| Formula | Symmetry | System | Method | Theoretical energy gap [eV] |
|---|---|---|---|---|
| (010) LaBiO2Se surface | P2_1/m | 8.1 Å thick film | DFT-HSE06 | 3.1 |
| Zr6MoRh | I4/mmm | (100) surface, 11.6 Å film | DFT-HSE06 | 0.0 |
| (110) Bi3SbS6 surface | Cmc2_1 | 8.5 Å thick film | sX-LDA | 1.9 |
| (10-10) KSrSb surface | P6_3/mmc | 5.0 Å thick film | SCAN+rVV10 | 0.0 |